Calculations on MoOF4 adsorbed on a full inhibitor layer of (dimethylamino)trimethylsilane (bound by SiMe3(NMe2) → SiC5H14N* + ½ H2; 2.0 per nm²), less one molecule per cell, on clean Mo(110) (1.54 nm² cell) with r2SCAN+rVV10 yield a shortest distance from the molecule's Mo to the surface's Mo of 2.75 Å, a shortest distance from the molecule's O to the surface's Mo of 2.10 Å, a height of the precursor's Mo above the undisturbed layer's top heavy atom of -2.8 Å and a net Bader charge of the adsorbed molecule of -2.35 e.